Calculated properties

r²SCAN+rVV10 predicts that Er3Pr2Se6 in No. 12 has a density of 7.18 g/cm³, an energy above competing phases of 1 meV/atom and a states at Fermi level of 0.39 per eV per atom. r2SCAN meta-GGA gives γ-TiCu in P4/nmm a density of 6.56 g/cm³, an energy above competing phases of -10 meV/atom, a cohesive energy of 4.42 eV/atom and a states at Fermi level of 0.58 per eV per atom. Experiment gives TiCu (amorphous) a density of 6.25 g/cm³. r²SCAN+rVV10 gives Cd2SiS4 in No. 121 a density of 3.73 g/cm³, an energy above competing phases of 7 meV/atom and a cohesive energy of 3.61 eV/atom. r2SCAN meta-GGA predicts that HfScSbO6 in No. 149 has a density of 6.72 g/cm³, an energy above competing phases of 120 meV/atom and a cohesive energy of 6.18 eV/atom. r2SCAN meta-GGA gives half-Heusler NiYSb a density of 7.05 g/cm³, an energy above competing phases of -53 meV/atom and a cohesive energy of 4.75 eV/atom. r2SCAN meta-GGA predicts that Sn4LiSe8 in No. 216 has a density of 5.42 g/cm³, an energy above competing phases of 13 meV/atom, a cohesive energy of 3.22 eV/atom and a states at Fermi level of 0.21 per eV per atom. r2SCAN meta-GGA predicts that Fe6Ga2B in Fm-3m has a density of 7.62 g/cm³, an energy above competing phases of 145 meV/atom, a cohesive energy of 4.45 eV/atom and a states at Fermi level of 0.81 per eV per atom. r²SCAN+rVV10 gives InScS3 in No. 36 a density of 3.79 g/cm³, an energy above competing phases of 82 meV/atom and a cohesive energy of 4.63 eV/atom. r²SCAN+D4 gives RhBi2 in P-1 a density of 11.28 g/cm³, an energy above competing phases of 21 meV/atom and a states at Fermi level of 0.17 per eV per atom. When RhBi2 (β) is measured, the density is 11.4 g/cm³ (X-ray). r2SCAN meta-GGA gives zircon-type terbium vanadate a density of 5.64 g/cm³ and an energy above competing phases of -209 meV/atom. r2SCAN meta-GGA predicts that Pd3La2Si in No. 25 has a density of 7.76 g/cm³, an energy above competing phases of 40 meV/atom, a cohesive energy of 5.03 eV/atom and a states at Fermi level of 0.54 per eV per atom. r2SCAN meta-GGA predicts that Sc2O2Se in No. 194 has a density of 4.66 g/cm³, an energy above competing phases of 0 meV/atom and a cohesive energy of 6.48 eV/atom. r2SCAN meta-GGA gives MnRh in Pm-3m a density of 9.45 g/cm³, an energy above competing phases of -90 meV/atom and a states at Fermi level of 0.79 per eV per atom. r2SCAN meta-GGA predicts that MgHgSe2 in Pmn21 has a density of 5.73 g/cm³, an energy above competing phases of 16 meV/atom and a cohesive energy of 2.66 eV/atom. r²SCAN+rVV10 predicts that NiBiTe in No. 31 has a density of 9.53 g/cm³, an energy above competing phases of -23 meV/atom, a cohesive energy of 3.50 eV/atom and a states at Fermi level of 0.59 per eV per atom. r2SCAN meta-GGA predicts that Sc7In3 in Cmmm has a density of 4.73 g/cm³, an energy above competing phases of 63 meV/atom, a cohesive energy of 3.92 eV/atom and a states at Fermi level of 0.63 per eV per atom. r²SCAN+rVV10 gives InNaS2 in No. 122 a density of 3.27 g/cm³, an energy above competing phases of 68 meV/atom and a cohesive energy of 3.54 eV/atom. r²SCAN+rVV10 predicts that RbIF4 in No. 140 has a density of 3.92 g/cm³, an energy above competing phases of 17 meV/atom and a cohesive energy of 3.03 eV/atom. r²SCAN+U predicts that LiMnPO4 in Pnma has a density of 3.46 g/cm³ and an energy above competing phases of -14 meV/atom. In the lab, LiMnPO4 (Pnma) shows a density of 3.542 g/cm³ (lithiophyllite, X-ray cell). r²SCAN+U predicts that V4CoNiO12 in No. 5 has a density of 3.58 g/cm³ and an energy above competing phases of -1 meV/atom. r2SCAN meta-GGA gives Zn3Pt4Hf in No. 51 a density of 15.78 g/cm³, an energy above competing phases of 14 meV/atom, a cohesive energy of 4.99 eV/atom and a states at Fermi level of 0.22 per eV per atom. r2SCAN meta-GGA gives Sc2VO5 in P1 a density of 4.17 g/cm³, an energy above competing phases of 4 meV/atom and a cohesive energy of 6.77 eV/atom. HSEsol gives Sn2Te5 in C2/m a density of 6.79 g/cm³ and an energy above competing phases of 55 meV/atom. r2SCAN meta-GGA gives Ho7S8 in No. 225 a density of 7.18 g/cm³, an energy above competing phases of -5 meV/atom and a states at Fermi level of 0.30 per eV per atom. r²SCAN+U+rVV10 gives LiCuO in I4/mmm a density of 4.30 g/cm³ and an energy above competing phases of -19 meV/atom. r²SCAN+rVV10 predicts that Ir3Te8 in No. 148 has a density of 9.85 g/cm³, an energy above competing phases of 1 meV/atom, a cohesive energy of 4.19 eV/atom and a states at Fermi level of 0.31 per eV per atom. r2SCAN meta-GGA predicts that inverse perovskite SnLa3N has a density of 6.83 g/cm³, an energy above competing phases of -39 meV/atom, a cohesive energy of 5.11 eV/atom and a states at Fermi level of 0.63 per eV per atom. r2SCAN meta-GGA predicts that Mg3Fe3P4O16 in No. 1 has a density of 3.19 g/cm³, an energy above competing phases of 24 meV/atom and a cohesive energy of 5.41 eV/atom. r2SCAN meta-GGA predicts that La4Te3 in No. 65 has a density of 5.98 g/cm³, an energy above competing phases of 99 meV/atom, a cohesive energy of 4.69 eV/atom and a states at Fermi level of 0.71 per eV per atom. r²SCAN+rVV10 predicts that InSc2S in No. 166 has a density of 4.76 g/cm³, an energy above competing phases of 28 meV/atom, a cohesive energy of 4.88 eV/atom and a states at Fermi level of 0.49 per eV per atom. r²SCAN+rVV10 predicts that La3SbN2 in No. 59 has a density of 6.47 g/cm³, an energy above competing phases of 18 meV/atom and a cohesive energy of 5.76 eV/atom. r2SCAN meta-GGA gives IrMnZr in No. 74 a density of 11.49 g/cm³, an energy above competing phases of -38 meV/atom, a cohesive energy of 6.05 eV/atom and a states at Fermi level of 0.63 per eV per atom.